DFT (PBEsol) predicts that orthorhombic CuZn₂Si (Pmm2, No. 25) has a volume of 13 Å³ per atom.

DFT (PBEsol) predicts that TlSrSCl (R3m) has a volume of 30 Å³ per atom.